crystal  system  functional  remark  transition level above valence band of monoclinic HfO2 (0/-1) [eV]  transition level above valence band of monoclinic HfO2 (-1/-2) [eV]
oxygen interstitial near the interface between monoclinic HfO2(001) and amorphous SiO2  0.3 Å into the monoclinic HfO2 from interface 2, bonded to 2 Si at charge +2, bonded to 2 Si at charge -2  TASK  one site in one model; a metastable level in HSE06; the defect moves or rebonds away from this site; the same calculation in HSE06 missed its lab check  2.06  1.46